Simulation summary

C9H18B10 in P-1 by r2SCAN+rVV10 -> electron effective mass for density of states calculations 11 m₀, N$_c$ at 300 K 9.2e+20 cm⁻³, ΔE to next CB 0.02 eV, effective mass of a hole (m*$_h$) 16 m₀, valence band DOS mass 13 m₀, effective density of states at the valence band edge at 300 K 1.1e+21 cm⁻³
gamma-tricalcium orthophosphate by DFT (r2SCAN) -> electron effective mass for density of states calculations 3.3 m₀, N$_c$ at 300 K 1.5e+20 cm⁻³, ΔE to next CB 0.00 eV, effective mass of a hole (m*$_h$) 3.4 m₀, valence band DOS mass 7.0 m₀, effective density of states at the valence band edge at 300 K 4.6e+20 cm⁻³
double perovskite strontium magnesium molybdenum oxide in P2$_1$/c by DFT (r2SCAN) -> electron effective mass for density of states calculations 2.5 m₀, N$_c$ at 300 K 1e+20 cm⁻³, ΔE to next CB 0.00 eV, effective mass of a hole (m*$_h$) 2.5 m₀, valence band DOS mass 6.9 m₀, effective density of states at the valence band edge at 300 K 4.6e+20 cm⁻³
Cs2BaCu2F7 in I4/mmm by DFT (r2SCAN) -> electron effective mass for density of states calculations 5.5 m₀, N$_c$ at 300 K 3.2e+20 cm⁻³, gap to the next-higher conduction band in the same spin channel 2.19 eV, effective mass of a hole (m*$_h$) 14 m₀, valence band DOS mass 11 m₀, effective density of states at the valence band edge at 300 K 9.8e+20 cm⁻³
BrO$_4$WY in P-1 by DFT (r2SCAN) -> electron effective mass for density of states calculations 1.7 m₀, N$_c$ at 300 K 5.3e+19 cm⁻³, ΔE to next CB 0.15 eV, effective mass of a hole (m*$_h$) 1.2 m₀, valence band DOS mass 5.8 m₀, effective density of states at the valence band edge at 300 K 3.5e+20 cm⁻³
Cs2BeBr4 in Pnma by r2SCAN+rVV10 -> electron effective mass for density of states calculations 0.35 m₀, N$_c$ at 300 K 5.2e+18 cm⁻³, ΔE to next CB 0.70 eV, effective mass of a hole (m*$_h$) 3.8 m₀, valence band DOS mass 8.1 m₀, effective density of states at the valence band edge at 300 K 5.7e+20 cm⁻³
Cu$_2$Rb$_2$Se$_4$U in C2/m by r2SCAN+rVV10 -> electron effective mass for density of states calculations 6.4 m₀, N$_c$ at 300 K 4e+20 cm⁻³, gap to the next-higher conduction band in the same spin channel 0.19 eV, effective mass of a hole (m*$_h$) 1.7 m₀, valence band DOS mass 4.8 m₀, effective density of states at the valence band edge at 300 K 2.7e+20 cm⁻³
Rb2LiYF6 in Fm-3m by DFT (r2SCAN) -> electron effective mass for density of states calculations 0.51 m₀, N$_c$ at 300 K 9.1e+18 cm⁻³, ΔE to next CB 0.76 eV, effective mass of a hole (m*$_h$) 5.0 m₀, valence band DOS mass 17 m₀, effective density of states at the valence band edge at 300 K 1.8e+21 cm⁻³
Ce$_2$HfP$_6$Sr$_3$ in C2/m by r2SCAN+rVV10 -> electron effective mass for density of states calculations 3.4 m₀, N$_c$ at 300 K 1.5e+20 cm⁻³, ΔE to next CB 0.00 eV, effective mass of a hole (m*$_h$) 0.91 m₀, valence band DOS mass 1.5 m₀, effective density of states at the valence band edge at 300 K 4.8e+19 cm⁻³
O$_8$Rb$_3$V$_3$ in P-3m1 by r2SCAN+U -> electron effective mass for density of states calculations 16 m₀, N$_c$ at 300 K 1.6e+21 cm⁻³, gap to the next-higher conduction band in the same spin channel 0.57 eV, effective mass of a hole (m*$_h$) 5.1 m₀, valence band DOS mass 9.4 m₀, effective density of states at the valence band edge at 300 K 7.2e+20 cm⁻³
La$_2$SSe$_2$ in Ibam by r2SCAN+rVV10 -> electron effective mass for density of states calculations 0.52 m₀, N$_c$ at 300 K 9.3e+18 cm⁻³, ΔE to next CB 0.99 eV, effective mass of a hole (m*$_h$) 0.84 m₀, valence band DOS mass 4.2 m₀, effective density of states at the valence band edge at 300 K 2.2e+20 cm⁻³
C$_{10}$H$_{14}$CuO$_4$ in P2$_1$/c by r2SCAN+rVV10 -> electron effective mass for density of states calculations 10 m₀, N$_c$ at 300 K 8.3e+20 cm⁻³, gap to the next-higher conduction band in the same spin channel 0.00 eV, energy of the opposite-spin conduction band minimum above the CBM 1.13 eV, effective mass of a hole (m*$_h$) 21 m₀, valence band DOS mass 11 m₀
Be$_2$Li$_2$S$_3$ in C2/c by DFT (r2SCAN) -> electron effective mass for density of states calculations 1.4 m₀, N$_c$ at 300 K 4.2e+19 cm⁻³, ΔE to next CB 0.24 eV, effective mass of a hole (m*$_h$) 0.94 m₀, valence band DOS mass 1.2 m₀, effective density of states at the valence band edge at 300 K 3.4e+19 cm⁻³
Cl$_3$Gd$_5$O$_{10}$Se$_2$ in C2/m by DFT (r2SCAN) -> electron effective mass for density of states calculations 6.0 m₀, N$_c$ at 300 K 3.7e+20 cm⁻³, gap to the next-higher conduction band in the same spin channel 0.01 eV, effective mass of a hole (m*$_h$) 2.2 m₀, valence band DOS mass 5.1 m₀, effective density of states at the valence band edge at 300 K 2.9e+20 cm⁻³
LiCmPo$_2$ in R-3m by r2SCAN+rVV10 -> electron effective mass for density of states calculations 0.74 m₀, N$_c$ at 300 K 1.6e+19 cm⁻³, gap to the next-higher conduction band in the same spin channel 0.37 eV, effective mass of a hole (m*$_h$) 0.58 m₀, valence band DOS mass 1.3 m₀, effective density of states at the valence band edge at 300 K 3.6e+19 cm⁻³
Al2GeSe4 in Cccm by DFT (r2SCAN) -> electron effective mass for density of states calculations 2.2 m₀, N$_c$ at 300 K 8.1e+19 cm⁻³, ΔE to next CB 0.00 eV, effective mass of a hole (m*$_h$) 0.57 m₀, valence band DOS mass 0.86 m₀, effective density of states at the valence band edge at 300 K 2e+19 cm⁻³
LaNb7O12 in P21/c by DFT (r2SCAN) -> electron effective mass for density of states calculations 3.8 m₀, N$_c$ at 300 K 1.9e+20 cm⁻³, ΔE to next CB 0.00 eV, effective mass of a hole (m*$_h$) 2.6 m₀, valence band DOS mass 2.2 m₀, effective density of states at the valence band edge at 300 K 8.2e+19 cm⁻³
Br$_4$Cl$_2$In$_2$Pa in C2/m by r2SCAN+rVV10 -> electron effective mass for density of states calculations 5.0 m₀, N$_c$ at 300 K 2.8e+20 cm⁻³, gap to the next-higher conduction band in the same spin channel 0.02 eV, energy of the opposite-spin conduction band minimum above the CBM 0.40 eV, valence band DOS mass 14 m₀, effective density of states at the valence band edge at 300 K 1.3e+21 cm⁻³
C$_{22}$H$_{18}$N$_4$O$_4$ in P-1 by r2SCAN+rVV10 -> electron effective mass for density of states calculations 2.8 m₀, N$_c$ at 300 K 1.2e+20 cm⁻³, ΔE to next CB 0.41 eV, effective mass of a hole (m*$_h$) 48 m₀, valence band DOS mass 18 m₀, effective density of states at the valence band edge at 300 K 2e+21 cm⁻³
Mg$_3$O$_{14}$Si$_4$V$_2$ in C2/c by r2SCAN+U -> electron effective mass for density of states calculations 11 m₀, N$_c$ at 300 K 9.3e+20 cm⁻³, gap to the next-higher conduction band in the same spin channel 0.00 eV, energy of the opposite-spin conduction band minimum above the CBM 0.93 eV, effective mass of a hole (m*$_h$) 5.8 m₀, valence band DOS mass 6.5 m₀
Ca$_3$N$_6$PuTh$_2$ in C2/m by DFT (r2SCAN) -> electron effective mass for density of states calculations 8.5 m₀, N$_c$ at 300 K 6.2e+20 cm⁻³, gap to the next-higher conduction band in the same spin channel 0.06 eV, effective mass of a hole (m*$_h$) 2.3 m₀, valence band DOS mass 2.9 m₀, effective density of states at the valence band edge at 300 K 1.3e+20 cm⁻³
Tl$_2$SeO$_4$ (thallous selenate) in P2$_1$2$_1$2$_1$ by DFT (r2SCAN) -> electron effective mass for density of states calculations 2.1 m₀, N$_c$ at 300 K 7.8e+19 cm⁻³, ΔE to next CB 0.00 eV, effective mass of a hole (m*$_h$) 3.0 m₀, valence band DOS mass 6.3 m₀, effective density of states at the valence band edge at 300 K 3.9e+20 cm⁻³
elpasolite-type F$_6$GaH$_8$N$_2$Na by DFT (r2SCAN) -> electron effective mass for density of states calculations 0.55 m₀, N$_c$ at 300 K 1e+19 cm⁻³, ΔE to next CB 3.68 eV, effective mass of a hole (m*$_h$) 7.7 m₀, valence band DOS mass 23 m₀, effective density of states at the valence band edge at 300 K 2.7e+21 cm⁻³
Ba$_2$LaMnTe$_5$ in Cmc2$_1$ by r2SCAN+rVV10 -> electron effective mass for density of states calculations 6.1 m₀, N$_c$ at 300 K 3.8e+20 cm⁻³, gap to the next-higher conduction band in the same spin channel 0.00 eV, effective mass of a hole (m*$_h$) 1.8 m₀, valence band DOS mass 2.5 m₀, effective density of states at the valence band edge at 300 K 1e+20 cm⁻³